rev-vdW-DF2 gives Pb2MgS3 (P-3m1) an elastic constant C13 of 48.14 GPa, an elastic constant C33 of 104.8 GPa, an elastic constant C44 of 45.70 GPa, a Poisson's ratio (Hill average) of 0.282, a longitudinal speed of sound in a polycrystal of 4.109 km/s and a transverse speed of sound in a polycrystal of 2.262 km/s.
DFT-PBEsol gives Fe4PdPt3 (I4/mmm) an elastic constant C13 of 168.7 GPa, an elastic constant C33 of 330.5 GPa, an elastic constant C44 of 125.8 GPa, a largest spin moment on one atom of 2.914 μB, a Poisson's ratio (Hill average) of 0.297 and a longitudinal speed of sound in a polycrystal of 5.032 km/s.
DFT-PBEsol predicts that HfRh2Pt (P4/mmm) has an elastic constant C13 of 185.6 GPa, an elastic constant C33 of 384.9 GPa, an elastic constant C44 of 173.3 GPa, a Poisson's ratio (Hill average) of 0.265, a longitudinal speed of sound in a polycrystal of 5.257 km/s and a transverse speed of sound in a polycrystal of 2.972 km/s.
DFT-PBEsol gives Cs4H3F (I4/mmm) an elastic constant C13 of 3.82 GPa, an elastic constant C33 of 30.10 GPa, an elastic constant C44 of 6.07 GPa, a Poisson's ratio (Hill average) of 0.230, a longitudinal speed of sound in a polycrystal of 2.449 km/s and a transverse speed of sound in a polycrystal of 1.451 km/s.
DFT-PBEsol gives V2NbNi (P4/mmm) an elastic constant C13 of 138.4 GPa, an elastic constant C33 of 297.1 GPa, an elastic constant C44 of 44.34 GPa, a Poisson's ratio (Hill average) of 0.403, a longitudinal speed of sound in a polycrystal of 5.666 km/s and a transverse speed of sound in a polycrystal of 2.285 km/s.
DFT (r2SCAN) gives CaLaAsTe (R3m) an elastic constant C13 of 33.12 GPa, an elastic constant C33 of 80.91 GPa, an elastic constant C44 of 36.90 GPa, a Poisson's ratio (Hill average) of 0.240, a longitudinal speed of sound in a polycrystal of 4.297 km/s and a transverse speed of sound in a polycrystal of 2.513 km/s.
DFT-PBEsol gives MgGa2Se4 (I-4) an elastic constant C13 of 31.03 GPa, an elastic constant C33 of 52.13 GPa, an elastic constant C44 of 29.74 GPa, a Poisson's ratio (Hill average) of 0.272, a longitudinal speed of sound in a polycrystal of 3.659 km/s and a transverse speed of sound in a polycrystal of 2.047 km/s.
hybrid DFT (HSE06) gives VPd2Pt (P4/mmm) an elastic constant C13 of 136.3 GPa, an elastic constant C33 of 279.7 GPa, an elastic constant C44 of 115.8 GPa, a largest spin moment on one atom of 1.719 μB, a Poisson's ratio (Hill average) of 0.291 and a longitudinal speed of sound in a polycrystal of 4.786 km/s.
DFT-PBEsol gives BAl6P6As (R3m) an elastic constant C13 of 49.65 GPa, an elastic constant C33 of 187.4 GPa, an elastic constant C44 of 40.96 GPa, a Poisson's ratio (Hill average) of 0.279, a Vickers hardness (empirical estimate) of 6.917 GPa and a longitudinal speed of sound in a polycrystal of 7.543 km/s.
PBEsol+D3 predicts that RbPbSbCl6 (P312) (remark: doubtful: it relaxed to a cell whose proportions differ from the given one's by over 8%) has an elastic constant C13 of 12.79 GPa, an elastic constant C33 of 17.30 GPa, an elastic constant C44 of 4.61 GPa, a Poisson's ratio (Hill average) of 0.413, a longitudinal speed of sound in a polycrystal of 2.470 km/s and a transverse speed of sound in a polycrystal of 0.951 km/s.
hybrid DFT (HSE06) predicts that Mg2LaHgP3 (P63/mmc) has an elastic constant C13 of 30.23 GPa, an elastic constant C33 of 109.4 GPa, an elastic constant C44 of 24.59 GPa, a Poisson's ratio (Hill average) of 0.275, a longitudinal speed of sound in a polycrystal of 4.878 km/s and a transverse speed of sound in a polycrystal of 2.719 km/s.
DFT-PBEsol predicts that Rh2CuSn (P4/mmm) has an elastic constant C13 of 184.7 GPa, an elastic constant C33 of 237.2 GPa, an elastic constant C44 of 114.2 GPa, a Drude plasma energy (mean over directions) of 3.582 eV, a Drude plasma energy (in the basal plane) of 3.447 eV and a Drude plasma energy (along c) of 3.840 eV.
optB86b-vdW gives WRu2Ni (P4/mmm) an elastic constant C13 of 252.9 GPa, an elastic constant C33 of 432.0 GPa, an elastic constant C44 of 199.7 GPa, a Poisson's ratio (Hill average) of 0.284, a longitudinal speed of sound in a polycrystal of 6.076 km/s and a transverse speed of sound in a polycrystal of 3.336 km/s.
hybrid DFT (HSE06) gives Ni2SnSb (P-6m2) an elastic constant C13 of 101.5 GPa, an elastic constant C33 of 168.9 GPa, an elastic constant C44 of 84.01 GPa, a Poisson's ratio (Hill average) of 0.324, a longitudinal speed of sound in a polycrystal of 4.728 km/s and a transverse speed of sound in a polycrystal of 2.415 km/s.
DFT-PBEsol predicts that EuTi2Ir2 (I4/mmm) has an elastic constant C13 of 115.4 GPa, an elastic constant C33 of 207.7 GPa, an elastic constant C44 of 32.09 GPa, a largest spin moment on one atom of 6.733 μB, a Poisson's ratio (Hill average) of 0.397 and a longitudinal speed of sound in a polycrystal of 4.075 km/s.
N12 predicts that In4P3Sb (I-42m) has an elastic constant C13 of 47.27 GPa, an elastic constant C33 of 88.39 GPa, an elastic constant C44 of 41.45 GPa, a Poisson's ratio (Hill average) of 0.280, a Vickers hardness (empirical estimate) of 4.743 GPa and a longitudinal speed of sound in a polycrystal of 4.466 km/s.
HISS predicts that Na2BaSrAs2 (P-4m2) has an elastic constant C13 of 15.69 GPa, an elastic constant C33 of 59.03 GPa, an elastic constant C44 of 10.65 GPa, a Poisson's ratio (Hill average) of 0.291, a longitudinal speed of sound in a polycrystal of 3.751 km/s and a transverse speed of sound in a polycrystal of 2.037 km/s.
DFT-PBEsol predicts that YRuGa (P-6m2) has an elastic constant C13 of 67.84 GPa, an elastic constant C33 of 128.6 GPa, an elastic constant C44 of 34.15 GPa, a Drude plasma energy (mean over directions) of 5.130 eV, a Drude plasma energy (in the basal plane) of 5.727 eV and a Drude plasma energy (along c) of 3.652 eV.
hybrid DFT (HSE06) gives Hf2Mn (I4/mmm) an elastic constant C13 of 66.01 GPa, an elastic constant C33 of 223.7 GPa, an elastic constant C44 of 73.87 GPa, a Poisson's ratio (Hill average) of 0.257, a longitudinal speed of sound in a polycrystal of 4.273 km/s and a transverse speed of sound in a polycrystal of 2.444 km/s.
DFT-PBEsol predicts that YNiSi (P-6m2) has an elastic constant C13 of 93.17 GPa, an elastic constant C33 of 98.45 GPa, an elastic constant C44 of 66.98 GPa, a Drude plasma energy (mean over directions) of 4.853 eV, a Drude plasma energy (in the basal plane) of 4.514 eV and a Drude plasma energy (along c) of 5.468 eV.
DFT-PBEsol gives Sr2BiI (R-3m) an elastic constant C13 of 15.21 GPa, an elastic constant C33 of 29.43 GPa, an elastic constant C44 of 14.88 GPa, a Poisson's ratio (Hill average) of 0.255, a longitudinal speed of sound in a polycrystal of 2.754 km/s and a transverse speed of sound in a polycrystal of 1.579 km/s.
HSE12s gives ZrRu2Zn (P4/mmm) an elastic constant C13 of 139.8 GPa, an elastic constant C33 of 323.2 GPa, an elastic constant C44 of 94.53 GPa, a Poisson's ratio (Hill average) of 0.306, a longitudinal speed of sound in a polycrystal of 5.645 km/s and a transverse speed of sound in a polycrystal of 2.986 km/s.
DFT-PBEsol gives Ga5PAs4 (I-4) an elastic constant C13 of 51.33 GPa, an elastic constant C33 of 114.5 GPa, an elastic constant C44 of 57.35 GPa, a Poisson's ratio (Hill average) of 0.242, a Vickers hardness (empirical estimate) of 6.814 GPa and a longitudinal speed of sound in a polycrystal of 5.096 km/s.
DFT (LDA) gives Bi4Sb2Se3 (P-3m1) an elastic constant C13 of 35.83 GPa, an elastic constant C33 of 69.40 GPa, an elastic constant C44 of 46.08 GPa and a Poisson's ratio (Hill average) of 0.238.
DFT-PBEsol predicts that Fe3CoNi2 (P4/mmm) has an elastic constant C13 of 166.5 GPa, an elastic constant C33 of 297.4 GPa, an elastic constant C44 of 132.3 GPa, a largest spin moment on one atom of 2.624 μB, a Poisson's ratio (Hill average) of 0.304 and a longitudinal speed of sound in a polycrystal of 5.926 km/s.
WC predicts that K2ZrH6 (P-62m) has an elastic constant C13 of 11.47 GPa, an elastic constant C33 of 119.5 GPa, an elastic constant C44 of 17.68 GPa, a Poisson's ratio (Hill average) of 0.239, a longitudinal speed of sound in a polycrystal of 5.175 km/s and a transverse speed of sound in a polycrystal of 3.032 km/s.
DFT-PBEsol gives NaIn3P2S2 (P-4m2) an elastic constant C13 of 36.15 GPa, an elastic constant C33 of 64.94 GPa, an elastic constant C44 of 12.68 GPa, a Poisson's ratio (Hill average) of 0.349, a longitudinal speed of sound in a polycrystal of 4.180 km/s and a transverse speed of sound in a polycrystal of 2.015 km/s.
DFT-PBEsol gives KLi2P (R-3m) an elastic constant C13 of 0.56 GPa, an elastic constant C33 of 35.97 GPa, an elastic constant C44 of 6.87 GPa, a Poisson's ratio (Hill average) of 0.205, a longitudinal speed of sound in a polycrystal of 5.385 km/s and a transverse speed of sound in a polycrystal of 3.278 km/s.
hybrid DFT (HSE06) predicts that Y2MgAl (P4/mmm) has an elastic constant C13 of 43.38 GPa, an elastic constant C33 of 74.56 GPa, an elastic constant C44 of 62.14 GPa, a Poisson's ratio (Hill average) of 0.221, a longitudinal speed of sound in a polycrystal of 5.256 km/s and a transverse speed of sound in a polycrystal of 3.144 km/s.
DFT-PBEsol predicts that CdZn3Ge2O8 (R-3m) has an elastic constant C13 of 134.1 GPa, an elastic constant C33 of 252.5 GPa, an elastic constant C44 of 52.72 GPa, a Poisson's ratio (Hill average) of 0.354, a longitudinal speed of sound in a polycrystal of 6.320 km/s and a transverse speed of sound in a polycrystal of 3.007 km/s.
hybrid DFT (HSE06) gives Ba4MgS5 (R-3m) an elastic constant C13 of 34.50 GPa, an elastic constant C33 of 80.82 GPa, an elastic constant C44 of 32.09 GPa, a Poisson's ratio (Hill average) of 0.319, a longitudinal speed of sound in a polycrystal of 4.240 km/s and a transverse speed of sound in a polycrystal of 2.185 km/s.
DFT-PBEsol gives Lu2AsTe (R-3m) an elastic constant C13 of 56.17 GPa, an elastic constant C33 of 122.0 GPa, an elastic constant C44 of 66.81 GPa, a Poisson's ratio (Hill average) of 0.244, a longitudinal speed of sound in a polycrystal of 3.884 km/s and a transverse speed of sound in a polycrystal of 2.261 km/s.